Simulation summary

ZnO (space group P63mc) doped with 1.2×10²¹ cm⁻³ Re (2.78% of the Zn sublattice), dopants neutral and periodically arranged, cell fixed at undoped r2SCAN, Wyckoff site symmetry 1, no SOC / r²SCAN (remark: not checked against measurements; another form is close in energy, and other methods may prefer it) / calculated mean energy of the second-lowest spin-majority Re d level within the gap, measured from the valence-band maximum: 1.15 eV / calculated bottom of the second-lowest majority-spin Re d level in the gap (above the valence band edge): 0.81 eV / calculated top of the second-lowest majority-spin Re d level in the gap (above the valence band edge): 1.28 eV / occupancy of the second-lowest-lying majority-spin Re d gap state: 100 % / share on Re of the second-lowest majority-spin Re d level in the gap: 55 %